First-principles data

With r²SCAN, we obtain for AgAlCd$_2$Se$_4$ (space group I$\bar{4}$2m, #121) a bulk modulus of 55 GPa.
With r2SCAN+rVV10, we obtain for a (120)-oriented surface of HInO$_2$ (space group Pmn2$_1$, #31) a surface energy of 1.24 J/m².
Calculations on orthorhombic GdO$_3$Sc with HSE06 (remark: the magnetic order is undecided) yield a largest atomic moment of 6.86 μB, a magnetisation of 0.00 T and a lead of parallel spins over the best other order of -1 meV per magnetic atom.
Calculations on Hg$_3$In$_2$S$_6$ (space group R3, #146) with HSE06 yield a theoretical band gap of 1.51 eV.
With GGA-PBEsol, we obtain for B$_3$CrMn (space group Cmcm, #63) a volume of 7.6 Å³ per atom.
Calculations on Si$_2$TaZr$_3$ (space group Fmm2, #42) with r²SCAN yield a density of 7.70 g/cm³, an energy above competing phases of 44 meV/atom, a cohesive energy of 6.49 eV/atom and a states at Fermi level of 0.41 per eV per atom.
With r²SCAN, we obtain for a (11$\bar{1}$)-oriented surface of As$_3$Be$_2$PSi$_2$ (space group C2, #5) a surface energy of 1.04 J/m².
Experiment gives O2Si (C2/c) a bulk modulus of 96 GPa (coesite, single crystal, isothermal, static compression). Calculations on coesite (O$_2$Si) with r²SCAN yield a bulk modulus of 105 GPa.